Calculated properties

TASK on r2SCAN geometries gives InAlP2:Cd (P-4m2, [Cd] = 6.8×10²⁰ cm⁻³, 6.25% of Al sites) (ordered alloy, periodic array of neutral dopants, at the undoped r2SCAN lattice, no spin-orbit coupling) (remark: the same calculation in HSE06 missed its lab check) a hole conductivity effective mass of 0.702 m₀ and a ħω_p of 1.16 eV.
LAK on r2SCAN geometries gives AlP (F-43m) at a substitutional Be doping level of 7.6×10²⁰ cm⁻³ (Al-site dopant fraction x = 3.12%) (periodic array of neutral dopants, at the undoped r2SCAN lattice, no spin-orbit coupling) (remark: the same calculation in HSE06 missed its lab check) a hole conductivity effective mass of 0.676 m₀ and a ħω_p of 1.25 eV.
LAK on r2SCAN geometries predicts that GaP (F-43m) with Be on 3.12% of the Ga sites (7.7×10²⁰ cm⁻³) (periodic array of neutral dopants, at the undoped r2SCAN lattice, no spin-orbit coupling) (remark: the same calculation in HSE06 missed its lab check) has a hole conductivity effective mass of 0.493 m₀ and a ħω_p of 1.47 eV.
LAK on r2SCAN+rVV10 geometries gives 2H-MoS2:P (P63/mmc, [P] = 5.8×10²⁰ cm⁻³, 1.56% of S sites) (bulk layered crystal, periodic array of neutral dopants, at the undoped r2SCAN+rVV10 lattice, no spin-orbit coupling) (remark: the same calculation in HSE06 missed its lab check) a hole conductivity effective mass of 0.884 m₀ and a ħω_p of 0.948 eV.
DFT-r2SCAN gives GaP (F-43m) at a substitutional Ge doping level of 3.9×10²⁰ cm⁻³ (P-site dopant fraction x = 1.56%) (periodic array of neutral dopants, at the undoped r2SCAN lattice, no spin-orbit coupling) (remark: the same calculation in HSE06 missed its lab check; the mass is rough, as the band is strongly mixed) a hole conductivity effective mass of 0.498 m₀ and a ħω_p of 1.03 eV.